Simulation summary

NiAg2Al5 (11-20) [R3m], 7.1 Å thin film by HSE06 (remark: doubtful: it includes the strain energy of another functional's geometry) -> surface energy per unit area 1.04 J m⁻²
La2STe2 [Cmc21] by PBEsol -> calculated widest band gap in the vicinity of the Fermi level 1.087 eV, calculated ε(lowest unoccupied) − ε(highest occupied) 1.087 eV
TiIrPdCu [F-43m], Ni substituting for Ir, 1 in 8 by PBEsol -> electronic density of states near the Fermi level (within about 0.4 eV) 0.446 states/eV per atom
HfMoS2Te2 [P-6m2], Bi substituting for Te, 12.5% Bi by rev-vdW-DF2 -> electronic density of states near the Fermi level (within about 0.4 eV) 0.467 states/eV per atom
Ta2NbRu4Co5 [Pm], neutral cobalt vacancy (next to 4 Co, 2 Nb, 4 Ru and 2 Ta), 24-atom supercell, elemental reference states by PET-OMat-S (machine-learned potential) -> ΔEf 1.82 eV
Nb3TeI7 [P3m1], sheet, 1-layer slab by TM (remark: doubtful) -> electron affinity 4.12 eV
Cd4HgSeTe4 (100) [Imm2], 9.1 Å thin film by optB88-vdW -> calculated lowest direct band-gap energy E_dir 1.201 eV
Ag3O4 (010) [P21/c], 13.8 Å thin film by PBEsol -> work function 6.14 eV